Compound; Space group; Case; Functional; Energy relative to the unstrained cell [meV/atom]; Mean in-plane stress, positive in tension [GPa]
In4NP2As; Pm, monoclinic; -3% biaxial strain parallel to (100), zero out-of-plane strain; SG4; 24.27; -5.881